Formula & Symmetry & Case & Functional & Remark & Result \\
\hline
Zr2N & I41/amd & (101) surface, 8.1 Å film & vdW-DF & - & density of states within about 0.2 eV of the Fermi level 1.014 states/eV per atom \\
Ga4 S6 Se1 Te1 Tl4 & Cm, No. 8 & - & DFT-r2SCAN & doubtful & hole mass (harmonic mean over directions) 1.003 m_e \\
Co2 Fe3 & P4/mmm, No. 123 & (1 0 1)-oriented surface, 11.0 Å film & DFT-PBEsol & - & work function 4.26 eV \\
Ge3 Si3 V2 W1 & C2, No. 5 & - & DFT-PBEsol & - & volume 13.6 Å³ per atom \\
Ba2 Hf1 Te4 & P2$_1$/m, No. 11 & vanadium substituting for hafnium, 1 in 4 & r²SCAN+rVV10 & - & net spin moment of the cell 1 μB; largest spin moment on one atom 1.224 μB \\
Al3 Cu2 Pt3 & P4mm, No. 99 & neutral interstitial hydrogen atom, 32-atom cell & DFT-PBEsol & - & density of states within about 0.4 eV of the Fermi level 0.363 states/eV per atom \\
Au2 Cs1 K2 & Cmc2$_1$, No. 36 & - & PET-MAD-S 1.6 (machine-learned potential) & - & volume 38.8 Å³ per atom \\
Al3 La2 Pd4 Si1 & P$\bar{4}$m2, No. 115 & - & r²SCAN+SOC & - & density of states within about 0.4 eV of the Fermi level 0.591 states/eV per atom \\